* Si(111), with one H on each top Si atom, etch step (*Si)GeH(OH)2 + H2O(g) → *SiH + GeH(OH)3(g) (H2O breaking the last Ge-Si back bond), 1.15 nm² cell: HSE06-D3(BJ)//r2SCAN+rVV10 (remark: r2SCAN+rVV10 missed its lab check on barriers) activation barrier (from the adsorbed state) 1.76 eV, transition-state energy (relative to the separated reactants) 1.38 eV, reverse barrier (from the adsorbed products) 1.35 eV
* OH-terminated amorphous SiO2 (4.1 OH nm⁻²), etch step (*O)2Si(OH)2 + H2O(g) + H2O(g) → (*O)Si(OH)3 + *OH + H2O(g) (H2O breaking the Si-O back bond, with a second H2O as the proton's relay; once the site has reacted with 1 H2O), Si site, reactant r(Si-O) = 1.61, 1.63, 1.63, 1.63 Å, rupture of the 1.63 Å bond, A_cell = 1.45 nm²: HSE06-D3(BJ)//r2SCAN+rVV10 with a ωB97M-V cluster correction (remark: r2SCAN+rVV10 missed its lab check on barriers; a barrierless path may exist; one patch of a glass that a learned potential made; one site of one small amorphous model; the surface is metastable, as it has a lower form) activation barrier (from the adsorbed state) 1.44 eV, transition-state energy (relative to the separated reactants) 0.12 eV, reverse barrier (from the adsorbed products) 0.84 eV
* Si(001) 2×1 surface with the first layer replaced by Ge, without co-adsorbates, reaction SiH2* → Si* + H2(g) (elimination from an adsorbed fragment; the group's H leaves with one of its own H atoms) bridging neighbouring atoms of two dimers in one row (Ge and Ge), surface supercell of 2.36 nm²: r2SCAN+rVV10 (remark: not checked against measurements; the reference surface relaxed to a lower form) activation barrier 1.96 eV, reverse barrier (from the adsorbed products) 0.88 eV
* β-Si3N4(0001) with 6.0 OH and 6.0 NH per nm², carrying the product of O-H* + MoO2Br2 → O-MoO2Br* + HBr, reaction MoO2Br* + H2 → MoHO2* + HBr, supercell area of 1.50 nm²: rev-vdW-DF2//r2SCAN+rVV10 (remark: not checked against measurements; the reference surface relaxed to a lower form; the slab has a lower form) activation barrier (from the adsorbed state) 1.46 eV, transition-state energy (relative to the separated reactants) 1.39 eV, reaction energy (from the separated reactants to the adsorbed products) 1.19 eV, reaction energy (from the separated reactants to the separated products) 1.45 eV, desorption energy of the gaseous product 0.26 eV